Formula  Theory  Remark  ΔE_ads from the free atom (negative = exothermic) [eV]
a single Mo adatom on one layer of pseudomorphic Zn on Cu(100)  r2SCAN+rVV10  this method missed its lab check on metal adatoms; the adatom is metastable, as it's lower once it enters or rearranges the surface; the adatom is partly embedded, or the surface buckles under it; the added element's arrangement is assumed  -2.706
one Mo atom adsorbed on two Re monolayers grown pseudomorphically on Ru(0001)  RPBE  the same calculation in r2SCAN+rVV10 missed its lab check on metal adatoms; the added element's arrangement is assumed  -4.423